Simulation summary

delta-HAlO2 [Pmn21] by PBEsol -> lowest optical phonon frequency at Γ (imaginary shown as negative) 268.5 cm⁻¹, ⟨ε_∞⟩ 3.237, polarization-averaged long-wavelength refractive index 1.799 [expt.: HAlO2 (phase not stated): refractive index 1.65 (at 589 nm, mean index; made by steam hydration of Al2O3; neither diaspore nor boehmite)]
SiGe [P63mc], -1.5% biaxial strain in the (0001) plane by PET-OMat-S (machine-learned potential) -> lowest optical phonon frequency at Γ (imaginary shown as negative) 54.72 cm⁻¹
CsBiO3 [Pm-3m] by PBEsol -> lowest optical phonon frequency at Γ (imaginary shown as negative) 92.05 cm⁻¹
HfZr2SiO8 [C222] by MACE-MPA-0 (machine-learned potential) -> lowest optical phonon frequency at Γ (imaginary shown as negative) 88.30 cm⁻¹
YGa2N3 [Cmcm], on the lattice of YSc2N3 by MACE-MPA-0 (machine-learned potential) -> lowest optical phonon frequency at Γ (imaginary shown as negative) -257.9 cm⁻¹
cerium hexaboride [Pm-3m] by PBEsol -> lowest optical phonon frequency at Γ (imaginary shown as negative) 177.2 cm⁻¹
Y4PN3 [Pm-3m] by optB88-vdW -> lowest optical phonon frequency at Γ (imaginary shown as negative) -61.85 cm⁻¹
ordered Al0.25Ga0.75Bi [P-43m] by PET-OMAD-S (machine-learned potential) -> lowest optical phonon frequency at Γ (imaginary shown as negative) 26.01 cm⁻¹
Mo3NbS5Se3 [P3m1] by GFN1-xTB (tight binding) (remark: doubtful: it relaxed to a cell whose proportions differ from the given one's by over 8%) -> lowest optical phonon frequency at Γ (imaginary shown as negative) 10.76 cm⁻¹
zirconium(III) nitride [P63/mmc], ε_[0001] = +1%, uniaxial by SevenNet-l3i5 (machine-learned potential) -> lowest optical phonon frequency at Γ (imaginary shown as negative) 165.9 cm⁻¹
Ruddlesden-Popper distrontium titanate, pressure: 5 GPa by PBEsol -> lowest optical phonon frequency at Γ (imaginary shown as negative) 124.6 cm⁻¹
Mg2ZnO3 [P-3m1], +2% (0001) biaxial strain, out-of-plane dimension fixed by LDA -> lowest optical phonon frequency at Γ (imaginary shown as negative) 133.3 cm⁻¹
In2Ga3As5 [I-4m2] by MACE-MPA-0 (machine-learned potential) -> lowest optical phonon frequency at Γ (imaginary shown as negative) 48.20 cm⁻¹
RuNiSi2 [P21], (100)-plane biaxial strain: -0.8% by LDA -> lowest optical phonon frequency at Γ (imaginary shown as negative) 142.6 cm⁻¹
VCo2Al [Fm-3m] by PBEsol -> lowest optical phonon frequency at Γ (imaginary shown as negative) 228.3 cm⁻¹
nickel disilicide [Fm-3m], (001)-plane biaxial strain: +3% by PET-MAD-S 1.6 (machine-learned potential) -> lowest optical phonon frequency at Γ (imaginary shown as negative) 278.6 cm⁻¹